First-principles data

NbWS2Te2 [Cm], 2D sheet, 2-layer slab by r2SCAN+D3(BJ) => mean nearest-neighbor separation 2.525 Å, height difference Δz between the highest and lowest atoms 9.836 Å, mean layer spacing 6.452 Å
NaHg, (001) thin film, ca. 8 Å thick, outermost mercury exchanged for gold by PBE => mean nearest-neighbor separation 3.037 Å, height difference Δz between the highest and lowest atoms 5.388 Å, d_NN between a substituted site and the rest of the film 2.905 Å
ordered Si2.5Ge0.5C2 [Cm], neutral V_C defect (site 4 of 4), 30-atom supercell, elemental reference states by r²SCAN => formation energy 1.4 eV
ordered Sn0.25Si1.25Ge0.5C [P3m1] by PBE+D3 (remark: doubtful: it includes the strain energy of another functional's geometry) => ΔH_f 0.3 eV/atom